DFT results

| Crystal | Symmetry | System | Method | Mean outward shift of the defect site's first shell of neighbours [Å] | Largest shift of a host atom [Å] |
|---|---|---|---|---|---|
| TiSnS4 | P3m1 | neutral vacancy on the Sn sublattice (site 1 of 2), 36-atom cell | r²SCAN+D3(BJ) | -0.046 | 0.083 |